LaIrC2 [Cc] was studied in r²SCAN, where its ε′(633 nm) equals 14 and its imaginary part of the dielectric function at 633 nm equals 19.

Within r²SCAN, YCo2As2 [P4/nmm] is found to have an ε′(633 nm) of 3.1 and an imaginary part of the dielectric function at 633 nm of 16.

Within r²SCAN, SrMg2GaSi [I4mm] is found to have an ε′(633 nm) of 0.71 and an imaginary part of the dielectric function at 633 nm of 23.

Cs3Au2Br7 [I4/mmm] was studied in r²SCAN+rVV10, where its ε′(633 nm) equals 0.46 and its imaginary part of the dielectric function at 633 nm equals 1.1.

Rh8Pt2Al [C2/m] was studied in r²SCAN, where its ε′(633 nm) equals -31 and its imaginary part of the dielectric function at 633 nm equals 30.

Within r²SCAN, Mg6AuAl2 [P-62m] is found to have an ε′(633 nm) of -27 and an imaginary part of the dielectric function at 633 nm of 24.

Within r²SCAN, LaSc4Pd5 [P4/mmm] is found to have an ε′(633 nm) of -5.0 and an imaginary part of the dielectric function at 633 nm of 8.2.

MnZn2Ga [I4/mmm] was studied in r²SCAN, where its ε′(633 nm) equals 5.8 and its imaginary part of the dielectric function at 633 nm equals 22.

Within r²SCAN, Co2AlB2 [Cmmm] is found to have an ε′(633 nm) of 1.5 and an imaginary part of the dielectric function at 633 nm of 12.

Within r²SCAN, Sc3Au2Al4 [C2/m] is found to have an ε′(633 nm) of -2.3 and an imaginary part of the dielectric function at 633 nm of 15.

Mg3NiPd2 [P4/mmm] was studied in r²SCAN, where its ε′(633 nm) equals -9.2 and its imaginary part of the dielectric function at 633 nm equals 10.

LaZr4Zn5 [P4/mmm] was studied in r²SCAN, where its ε′(633 nm) equals 4.7 and its imaginary part of the dielectric function at 633 nm equals 24.

LaMgRu [C2/m] was studied in r²SCAN, where its ε′(633 nm) equals -3.1 and its imaginary part of the dielectric function at 633 nm equals 23.

Cu2Se3 [Fdd2] was studied in r²SCAN, where its ε′(633 nm) equals 4.8 and its imaginary part of the dielectric function at 633 nm equals 14.

Sr2Pd4Ga3Sb [P-4m2] was studied in r²SCAN, where its ε′(633 nm) equals -13 and its imaginary part of the dielectric function at 633 nm equals 12.

BaCaMg [I4mm] was studied in r²SCAN, where its ε′(633 nm) equals -6.8 and its imaginary part of the dielectric function at 633 nm equals 7.4.